Computed values

We ran DFT (PBE) on ordered Ge1.5Si1.5N4 (space group Cc, no. 9) (biaxial ε_∥ = +0.75%, (001) plane) (remark: doubtful) and found that its hole mass (harmonic mean over directions) is 1.476 m_e.
We ran DFT (LDA) on ordered CuI0.25Cl0.75 (space group P-43m, no. 215) (biaxial ε_∥ = -3%, (111) plane) and found that its hole mass (harmonic mean over directions) is 0.943 m_e, its energy relative to the unstrained cell is 5.609 meV/atom and its mean in-plane stress, positive in tension is -0.701 GPa.
When ordered AlSe0.625S0.375 (space group P3m1, no. 156) is calculated with DFT (LDA), the hole mass (harmonic mean over directions) is 0.443 m_e.
We ran DFT (r2SCAN) on SeTe2Y2 (space group P-6m2, no. 187) and found that its hole mass (harmonic mean over directions) is 0.248 m_e.
We ran rev-vdW-DF2 on CuH12N2O6Sn (space group P-1, no. 2) (biaxial ε_∥ = +1.5%, (100) plane) (remark: doubtful) and found that its hole mass (harmonic mean over directions) is 3.570 m_e.
We ran DFT (PBEsol) on Ba2ZrTiO6 (space group P4/mmm) (-0.5% uniaxial strain along [001]) (remark: doubtful) and found that its hole mass (harmonic mean over directions) is 1.181 m_e.
When H2KO3PTe (space group Cm, no. 8) (uniaxial strain ε = -1.2% along [010]) is calculated with DFT (PBEsol) (remark: doubtful), the hole mass (harmonic mean over directions) is 1.771 m_e.
We ran DFT (r2SCAN) on defect chalcopyrite cadmium selenogallate and found that its hole mass (harmonic mean over directions) is 0.383 m_e.
When ordered In0.25Ga0.75N (space group Cm, no. 8) is calculated with GLLB-SC, the hole mass (harmonic mean over directions) is 0.393 m_e.
When AlBN3Sc (space group P3m1, no. 156) is calculated with DFT (PBE) (remark: doubtful), the hole mass (harmonic mean over directions) is 0.720 m_e.
When Cd4SiS6 (space group Cc) (+4.5% shear strain between [010] and [001]) is calculated with DFT (PBEsol), the hole mass (harmonic mean over directions) is 1.560 m_e, the energy relative to the unstrained cell is 2.732 meV/atom and the shear stress is 0.859 GPa.
When Br4Cs3La3Si2 (space group Cc, no. 9) is calculated with DFT (LDA), the hole mass (harmonic mean over directions) is 1.600 m_e.
When N4PbSi2 (space group Cc, no. 9) is calculated with GFN1-xTB (tight binding) (remark: doubtful), the hole mass (harmonic mean over directions) is 3.245 m_e.
We ran DFT (PBE) on N2OZr2 (space group Cc, no. 9) and found that its hole mass (harmonic mean over directions) is 1.143 m_e.
We ran DFT (PBEsol) on O9Pb3Ti2Zr (space group Cmmm, no. 65) (remark: doubtful) and found that its hole mass (harmonic mean over directions) is 0.464 m_e.
When LaO6RuSr2 (space group R-3, no. 148) (biaxial ε_∥ = -3%, (11-20) plane) is calculated with DFT (PBE) (remark: doubtful), the hole mass (harmonic mean over directions) is 3.236 m_e.